{"formula": "a-InGaZnO (In:Ga:Zn = 1:3:2) with one O atom replaced by F", "case": "O site, d(Ga–O) = 1.87, 1.87, 1.88 Å in the defect-free cell, E_F = E_CBM, chemical potentials from ½F2 and ½O2", "xc": "DD-PBE0", "remark": "a learned potential made the glass; not checked against measurements; one site in one model", "formation energy in charge state +1 [eV]": 0.96, "formation energy in charge state -1 [eV]": 1.19}
{"formula": "self-trapped holes (a peroxide at charge +2) in amorphous In-Ga-Zn oxide (In:Ga:Zn = 2:1:2)", "case": "on atoms within a few Å of an O site at the top of the valence band, originally bonded to In at 2.06 Å, In at 2.08 Å, Zn at 2.09 Å, Zn at 2.20 Å, Fermi level at the conduction band minimum, against the perfect film", "xc": "HISS", "remark": "a learned potential made the glass; not checked against measurements, and a related check on crystals missed; one site in one model", "formation energy in charge state +2 [eV]": 4.26}